With DFT (r2SCAN), we obtain for cubic Hf<sub>3</sub>CaBa<sub>4</sub>O<sub>12</sub> (space group Im-3m, no. 229) a volume of 15.2 Å³/atom.
With DFT (r2SCAN), we obtain for orthorhombic Al<sub>5</sub>Cu<sub>6</sub>Y (space group Fddd, no. 70) a ρλ product along the least favorable axis of 28.1 ×10⁻¹⁶ Ω m².